Computed values

PET-OMat-S (machine-learned potential) run on orthorhombic AuSi₄ (No. 68) finished: lowest ω_opt(Γ) (< 0 if imaginary) = -29.14 1/cm
PET-OMat-S (machine-learned potential) run on tetragonal CuNi₂Co (No. 119) finished: lowest ω_opt(Γ) (< 0 if imaginary) = 198.7 1/cm
PBE run on rhombohedral ordered Cd₀.₅Hg₀.₅Se₀.₅Te₀.₅ (No. 160) finished: lowest ω_opt(Γ) (< 0 if imaginary) = 25.97 1/cm
PBEsol run on B2 cesium bromide, (110) plane strained biaxially by +1.2% finished: lowest ω_opt(Γ) (< 0 if imaginary) = 61.63 1/cm, average ε∞ = 3.149; vs experiment: unstrained CsBr (Pm-3m): electronic permittivity = 2.83
r²SCAN+rVV10 run on SrSnO2 (P4mm) finished: lowest ω_opt(Γ) (< 0 if imaginary) = 148.8 1/cm
PBEsol run on hcp Re (P63/mmc), +1.5% biaxial strain in the (0001) plane, other dimensions held finished: lowest ω_opt(Γ) (< 0 if imaginary) = 76.04 1/cm
PBE run on tetragonal Sc₂O₂Se (No. 139) finished: lowest ω_opt(Γ) (< 0 if imaginary) = -29.35 1/cm
r²SCAN+D3(BJ) run on trigonal SnZrSe₄ (No. 164) finished: lowest ω_opt(Γ) (< 0 if imaginary) = 22.53 1/cm